First-principles data

Compound & Space group & System & Method & Calculated direct band gap [eV] \\
\hline
rhombohedral BiAlO3 & No. 167 & - & HSE06@PBE & 3.676 \\
ZrHfO4 & P-4m2 & on the lattice of ZrTiO4 & GW (G₀W₀@PBEsol) & 6.206 \\